With GGA-PBEsol, we obtain for MgPb2SnSe2S2 (space group P21/m) (2 + 2 superlattice) a volume per atom of 24.6 Å³/atom.
Calculations on AgGa3AsPSe2 (space group Pmm2, no. 25) (superlattice, 1/1 stacking) with ωB97X yield a calculated band gap of 5.63 eV.